First-principles data

formula  space group  method  result
MgSi3Y  Cmcm  r2SCAN  unscreened Drude plasma frequency ħω_p 4.51 eV; minimum unscreened ħω_p over polarizations 4.04 eV; position of the lowest plasmon resonance 15.74 eV; localised surface plasmon Q factor (−ε_1/ε_2) for 633 nm light 0.41; solar absorptance of an opaque sample 37 %; visible transmittance T_vis at a film thickness of 10 nm 26 %
Ni12Ti3Zr  P4/mmm  r2SCAN  unscreened Drude plasma frequency ħω_p 2.29 eV; minimum unscreened ħω_p over polarizations 1.89 eV; position of the lowest plasmon resonance 15.08 eV; solar absorptance of an opaque sample 37 %; visible transmittance T_vis at a film thickness of 10 nm 9 %; spectral width of the indefinite-permittivity range 0.00 eV
PrCoAl4  Pmma  r2SCAN  unscreened Drude plasma frequency ħω_p 1.99 eV; minimum unscreened ħω_p over polarizations 1.81 eV; position of the lowest plasmon resonance 14.81 eV; solar absorptance of an opaque sample 43 %; visible transmittance T_vis at a film thickness of 10 nm 20 %; spectral width of the indefinite-permittivity range 0.00 eV
Ni9GeAs2  P4/mmm  r2SCAN  unscreened Drude plasma frequency ħω_p 3.16 eV; minimum unscreened ħω_p over polarizations 2.73 eV; position of the lowest plasmon resonance 18.54 eV; localised surface plasmon Q factor (−ε_1/ε_2) for 633 nm light 0.59; solar absorptance of an opaque sample 37 %; visible transmittance T_vis at a film thickness of 10 nm 22 %